DFT results

We ran RPBE//r²SCAN+rVV10 on the reaction Zn* + 2 F* + CH3COOH(g) → Zn vacancy + ZnF(CH3COO)(g) + HF(g) at a top Zn atom (originally bonded to 4 F and 1 O) on fluorinated hexagonal wurtzite (P6_3mc) ZnO(10-10) with 11.9 F/nm² (1.34 nm^2 surface supercell) (remark: r2SCAN+rVV10 missed its lab check on which materials etch; the surface is metastable, as it has a lower form) and found that its overall reaction energy, normalized per atom removed is 1.36 eV.
When the gas-phase dissociative electron attachment e⁻ + GeH3(NHMe) → GeH3⁻ + NHMe is calculated with PBE0-D3(BJ)//ωB97X-D3(BJ) (remark: not checked against measurements), the thermodynamic threshold energy at 0 K is 1.55 eV.